Ru2EuCP in Cmcm by r2SCAN meta-GGA => formation energy from the elements -0.6 eV atom⁻¹
PaON in Pnma by r2SCAN meta-GGA => formation energy from the elements -2.8 eV atom⁻¹
V8C7 in Fm-3m by r2SCAN+rVV10 => magnetic moment 0.0 μ_B/atom
ordered Cs0.25K0.75Se in C2 by HSE06 hybrid DFT => calculated direct gap Eg^dir 2.65 eV